We ran r2SCAN+rVV10 with HSE06 band edges on an O antisite on the N site in C₁₂H₁₆CaK₂N₁₂O₁₆ (C2/m, No. 12) (4g position (0, 0.15, 0), host decomposition products as atomic reservoirs) and found that its defect formation energy at mid-gap is 1.59 eV.

When a Li antisite on the Hf site in Li₂HfO₃ (lithium hafnate) (C2/c, No. 15) (optimal growth conditions for forming the defect) is calculated with r2SCAN with HSE06 band edges, the defect formation energy at mid-gap is -0.65 eV.

When Mg on the Ho site in CsK₂HoP₂O₈ (P3̄m1, No. 164) (optimal growth conditions for forming the defect) is calculated with r2SCAN with HSE06 band edges (remark: further charges may be stable), the defect formation energy at mid-gap is -0.73 eV.

When Mo on the vanadium site in orthorhombic vanadium(V) oxide (Pmmn, No. 59) (optimal growth conditions for forming the defect) is calculated with r2SCAN+rVV10 with HSE06 band edges (remark: further charges may be stable), the defect formation energy at mid-gap is -0.64 eV.

We ran r2SCAN with HSE06 band edges on a Si antisite on the Mg site in HP-clinoenstatite magnesium metasilicate (Wyckoff position 4e (0, 0.1, 0.25), at the chemical potential limit most favorable to the defect) (remark: further charges may be stable) and found that its defect formation energy at mid-gap is 1.37 eV.

We ran r2SCAN with HSE06 band edges on Al on the Zn site in GaZnON (Pca2₁, No. 29) (in equilibrium with the competing phases the host would decompose into) and found that its defect formation energy at mid-gap is 0.03 eV.

We ran r2SCAN with HSE06 band edges on an Al antisite on the Ge site in AlAgGe₂O₆ (C2/c, No. 15) (in equilibrium with the competing phases the host would decompose into) (remark: further charges may be stable) and found that its defect formation energy at mid-gap is 0.43 eV.

We ran r2SCAN with HSE06 band edges on Sc on the Hf site in Hf₃N₄ (hafnium(IV) nitride) (C2/m, No. 12) (Wyckoff position 4i (0.23, 0, 0.73), at the chemical potential limit that most favours the defect) and found that its defect formation energy at mid-gap is 1.43 eV.

We ran r2SCAN with HSE06 band edges on Ba on the Cs site in CsOH·2H₂O (Pca2₁, No. 29) (Wyck. 4a, frac. coords. 0.15 0.4 0.39, most defect-favoring growth limit) (remark: further charges may be stable) and found that its defect formation energy at mid-gap is 0.64 eV.

We ran r2SCAN with HSE06 band edges on Gd on Sc's site in Ba2Sc2(B2O5)(BO3)2 (C2/c) (site 4a at 0 0 0, in the growth that favours it most) and found that its defect formation energy at mid-gap is 0.56 eV.

When Al on Ti's site in La2Ti2SiO9 (C2/m) (site 4g at 0 0.24 0, in the growth that favours it most) is calculated with r2SCAN with HSE06 band edges, the defect formation energy at mid-gap is 0.18 eV.

We ran r2SCAN with HSE06 band edges on a native In interstitial in In₂TeO₆ (indium tellurate) (P321, No. 150) (optimal growth conditions for forming the defect) (remark: further charges may be stable) and found that its defect formation energy at mid-gap is 0.49 eV.

We ran r2SCAN with HSE06 band edges on a native W interstitial in triclinic tungsten(VI) oxide (P1̄, No. 2) (optimal growth conditions for forming the defect) (remark: further charges may be stable) and found that its defect formation energy at mid-gap is -5.11 eV.

When interstitial Zn in Cd3ZnO4 (Pmn21) (in the growth that favours it most) is calculated with r2SCAN with HSE06 band edges (remark: further charges may be stable), the defect formation energy at mid-gap is -0.90 eV.

We ran r2SCAN with HSE06 band edges on V on Bi's site in Sr2BiV3O11 (P-1) (in the growth that favours it most) (remark: further charges may be stable) and found that its defect formation energy at mid-gap is 0.48 eV.

We ran r2SCAN with HSE06 band edges on Cl on the O site in Ti₃O₃N₂ (Cm, No. 8) (Wyckoff position 2a at (0.91, 0, 0.56), chemical potentials set by the host's decomposition phases) (remark: further charges may be stable) and found that its defect formation energy at mid-gap is 1.00 eV.